PBEsol on HSE06 geometries run on Al₀.₂₅Ga₀.₇₅N(0001)–Al₂O₃ interface structure, O vacancy (charge +1; spin moment 1 μB; 3.2 Å into the amorphous Al2O3 from the interface at the N face (000-1) of Al0.25Ga0.75N; nearest its centre are Al at 1.9 Å, Al at 2.4 Å and O at 2.4 Å) in a stack (remark: atoms' shifts narrowly missed their lab check; one small model of the interface; the glass has partly ordered) finished: initial-state Al 2p binding-energy shift caused by the defect (one atom 3.0 Å from the defect's centre) = 0.51 eV, initial-state O 1s binding-energy shift caused by the defect (one atom 3.3 Å from the defect's centre) = 0.43 eV, initial-state Al 2p binding-energy shift caused by the defect (one atom 3.3 Å from the defect's centre) = 0.54 eV, initial-state O 1s binding-energy shift caused by the defect (one atom 3.4 Å from the defect's centre) = 0.35 eV